Compound  Symmetry  Method  Remark  Result
Sr4Ni3P  Pmm2  HSE  -  near-Fermi-level density of states (DOS, window half-width ≈ 0.2 eV) 0.386 states/eV per atom
Pb2Ti2O5  P4/mmm  HSE  -  near-Fermi-level density of states (DOS, window half-width ≈ 0.2 eV) 0.186 states/eV per atom
B19 PtNb  -  rSCAN  doubtful: it includes the strain energy of another functional's geometry  ΔE_f -0.67 eV per atom
Pd18V2MgLi3  I4mm  SevenNet-0 (machine-learned potential)  without LO-TO splitting  highest optical phonon frequency at Γ 311 cm^-1